Computed values

* ZnInGaO4 (indium gallium zinc oxide) (R3m), Co_In center, ordered structure, neutral charge state: r2SCAN Co off-site displacement Δr 0.03 Å
* wurtzite gallium nitride, Co_Ga center, defect charge -1, spin magnetic moment 3 μB: r2SCAN Co off-site displacement Δr 0.00 Å